Ge(100)-(2×1), with one H on each dimer atom, reaction Ge-H* + SiH4 → Ge-SiH3* + H2, 1.28 nm² cell, gas at 10 Pa by transition-state theory on optB88-vdW//r2SCAN+rVV10 (remark: not checked against measurements; other bonds change too) => log10[k_des(product) (s⁻¹)] at 250 °C 12.0
hydroxylated m-ZrO2(-111) surface (4.5 bridging OH/nm²), reaction C6H6N* + H* → aniline at a full inhibitor layer of aniline (bound by aniline + OH* → C6H6N* + H2O; 2.3 per nm²), A = 1.33 nm² per cell by transition-state theory on r2SCAN+rVV10 (remark: this method missed its lab check on layers' densities and losses) => log10[k_des(product) (s⁻¹)] at 250 °C 2.5
amorphous SiO2 surface bearing 4.1 OH groups per nm², reaction O-H* + Ru(EtCp)2 → O-Ru(EtCp)* + EtCpH (Ru(EtCp)2 = bis(ethylcyclopentadienyl)ruthenium) at a full inhibitor layer of bis(dimethylamino)dimethylsilane (bound by SiMe2(NMe2)2 + H* → SiC4H12N* + C2H7N; 2.1 per nm²), 1.45 nm² supercell, gas pressure 10 Pa by transition-state theory on r2SCAN+rVV10 (remark: not checked against measurements; one patch of a glass that a learned potential made; the slab has a lower form; with estimated vibrations) => log10[k_des(product) (s⁻¹)] at 250 °C 12.8, log10 of the reactive sticking coefficient at 250 °C -30.1
H/Si(110) (1 H on each first-layer Si), reaction Si-H* + SiCl4 → Si-Cl* + SiHCl3, 1.25 nm² supercell, gas pressure 10 Pa by transition-state theory on HSE06-D3(BJ)//r2SCAN+rVV10 (remark: not checked against measurements) => log10[k_des(product) (s⁻¹)] at 250 °C 13.0
amorphous Si3N4 with surface densities of 4.3 NH2 and 4.3 NH per nm², reaction N-H* + MoCl5 → N-MoCl4* + HCl at a full inhibitor layer of butylamine (bound by BuNH2 → C4H11N*; 1.7 per nm²), 1.16 nm² supercell, gas pressure 10 Pa by transition-state theory on optB88-vdW//r2SCAN+rVV10 (remark: not checked against measurements; its edge-sharing tetrahedra may be unusually reactive; one patch of a glass that a learned potential made; the separated products may be too high; the slab has a lower form; with estimated vibrations) => log10[k_des(product) (s⁻¹)] at 400 °C 12.6
amorphous HfO2 with 6.7 OH per nm², reaction O-H* + Hf(MeCp)2Me2 → O-Hf(MeCp)2Me* + CH4 (Hf(MeCp)2Me2 = dimethylbis(methylcyclopentadienyl)hafnium) at a full inhibitor layer of bis(dimethylamino)dimethylsilane (bound by SiMe2(NMe2)2 + H* → SiC4H12N* + C2H7N; 1.7 per nm²), less one molecule per cell,, 1.19 nm² cell, gas at 10 Pa by transition-state theory on r2SCAN+rVV10 (remark: not checked against measurements; one patch of a glass that a learned potential made; with estimated vibrations) => log10[k_des(product) (s⁻¹)] at 250 °C 11.3, log10 of the reactive sticking coefficient at 250 °C -4.6
clean (110) facet of W, reaction C2H3O2* + NH3 → AcOH + NH2* at a full inhibitor layer of acetic acid (bound by AcOH → C2H3O2* + ½ H2; 7.4 per nm²), 1.48 nm² supercell, gas pressure 10 Pa by transition-state theory on r2SCAN+rVV10 (remark: this method missed its lab check on layers' densities and losses) => log10[k_des(product) (s⁻¹)] at 250 °C 11.5, log10 of the reactive sticking coefficient at 250 °C -17.6
amorphous Al2O3 surface bearing 7.2 OH groups per nm², reaction C2H2N3* + H2 → triazole + H* at a full inhibitor layer of 1,2,4-triazole (bound by triazole + OH* → C2H2N3* + H2O; 2.7 per nm²), 1.11 nm² supercell, gas pressure 10 Pa by transition-state theory on r2SCAN+rVV10 (remark: this method missed its lab check on layers' densities and losses; one patch of a glass that a learned potential made; the slab has a lower form) => log10[k_des(product) (s⁻¹)] at 250 °C 9.5, log10 of the reactive sticking coefficient at 250 °C -28.2
amorphous Ta2O5 surface bearing 4.7 OH groups per nm², reaction C4H12NOSi* + H* → C4H13NOSi at a full inhibitor layer of bis(dimethylamino)dimethylsilane (bound by SiMe2(NMe2)2 + H* → SiC4H12N* + C2H7N; 3.1 per nm²), A = 1.27 nm² per cell by transition-state theory on r2SCAN+rVV10 (remark: this method missed its lab check on layers' densities and losses; one patch of a glass that a learned potential made; the slab has a lower form) => log10[k_des(product) (s⁻¹)] at 250 °C 4.6
amorphous TiO2 surface bearing 4.1 OH groups per nm², reaction Mo(CO)6 → Mo(CO)5* + CO, 1.46 nm² supercell, gas pressure 10 Pa by transition-state theory on HSE06-D3(BJ)//r2SCAN+rVV10 (remark: not checked against measurements; one patch of a glass that a learned potential made) => log10[k_des(product) (s⁻¹)] at 250 °C 13.0
Cu2O(100) with 5.6 bridging OH per nm² (a model of copper's native oxide), carrying the product of RuCp2 → C10H9Ru* + H* (by C-H scission, and then H2O leaves to the gas, taking the surface's OH with it), reaction Ru(C5H5)(C5H4)* + H2 → RuH(C5H4)* + CpH, 1.43 nm² cell, gas at 10 Pa by transition-state theory on r2SCAN+rVV10 (remark: not checked against measurements; the precursor's own reaction is doubtful) => log10[k_des(product) (s⁻¹)] at 250 °C 7.3, log10 of the reactive sticking coefficient at 250 °C -21.2
clean (110) facet of Mo, reaction C2H3O* + H2 → C2H4O + H* at a full inhibitor layer of acetic acid (bound by AcOH → C2H3O* + O* + ½ H2; 3.9 per nm²), 1.54 nm² supercell, gas pressure 10 Pa by transition-state theory on r2SCAN+rVV10 (remark: this method missed its lab check on layers' densities and losses) => log10[k_des(product) (s⁻¹)] at 250 °C 4.8, log10 of the reactive sticking coefficient at 250 °C -8.5